{"formula": "slab model of the antipolar orthorhombic Pbca Hf0.5Zr0.5O2 (100) surface (free-standing, 6 cation layers)", "case": "clean film at a biaxial strain of -3%, Hf planes alternating with Zr planes, indexed to a 10.0 × 5.2 × 5.1 Å bulk cell", "xc": "PBEsol on r²SCAN+rVV10 geometries", "remark": "not checked against measurements", "energy of the corresponding bulk at the same strain with respect to unstrained monoclinic (P21/c) bulk [meV per cation]": 114.0}
{"formula": "C (carbon)", "sg": "Fd-3m", "case": "Mo_i center, charge-neutral", "xc": "PBEsol (partly with r²SCAN force constants) + T-matrix and Boltzmann transport", "remark": "the same calculation in r2SCAN missed its lab check; from a small supercell, whose images affect the defect strongly", "lattice contribution to the thermal conductivity at 300 K with 1 × 10¹⁷ defects per cm³ [W/m·K]": 2280, "lattice component of the thermal conductivity at 300 K with 1 × 10¹⁸ defects per cm³ [W/m·K]": 2060, "phonon thermal conductivity at 300 K and a defect density of 1 × 10¹⁹ cm⁻³ [W/m·K]": 1290, "lattice heat conductivity for 1 × 10²⁰ defects per cubic centimetre at 300 K [W/m·K]": 406}
{"formula": "Si dangling bond (backed by three O) with P in place of the Si near the interface of SiO2 on Si(110)", "case": "z = 4.3 Å into amorphous SiO2, with z = 0 at interface 2", "xc": "r²SCAN", "remark": "one site in one model; not checked against measurements", "passivation reaction energy (negative if exothermic) exchanging atoms with black P and Si (Fermi level at mid-gap of Si) [eV]": 0.95}
{"formula": "the gas-phase ion-pair formation e⁻ + SnH2(NH2) → SnH2⁺ (as loosely held pieces) + NH2⁻ + e⁻", "xc": "r²SCAN-D4//ωB97X-D3(BJ)", "remark": "not checked against measurements", "0 K thermochemical limit for the reaction [eV]": 9.43}
{"formula": "I-atom loss on electron ionization of gaseous TiClI (products: TiCl⁺ + I + 2 e⁻)", "xc": "r²SCAN-D4//ωB97X-D3(BJ)", "remark": "not checked against measurements", "0 K thermochemical limit for the reaction [eV]": 10.75}
{"formula": "amorphous Ga2O3", "case": "Ga atom (bonded to 4 O; 2.78 Å from the defect) at an O vacancy holding two H (charge +2; as one H on metal and a hydroxyl; the missing O was bonded to 3 Ga; nearest metals Ga at 1.8 Å, Ga at 1.9 Å, Ga at 2.2 Å, Ga at 2.8 Å and Ga at 2.9 Å)", "xc": "LAK on r²SCAN geometries", "remark": "such values missed their lab check; a learned potential made the glass", "NQCC C_Q for Ga-71 [MHz]": 18.5}
{"formula": "gaseous SnCl2(CO)", "xc": "PBE0-D3(BJ)", "r(Sn-Cl) between the central atom and the ligand [Å]": 2.386, "r(Sn-C) between the central atom and the ligand [Å]": 2.808, "IAO atomic charge at the Sn centre [e]": 0.73, "Bader charge of the central Sn atom [e]": 1.22}
{"formula": "RuAl (ruthenium monoaluminide)", "sg": "Pm-3m", "case": "W_Al center", "xc": "PBEsol + defect scattering theory", "remark": "not checked against measurements", "residual resistivity increase per at.% of defects, dilute limit [μΩ cm per at.%]": 4.41}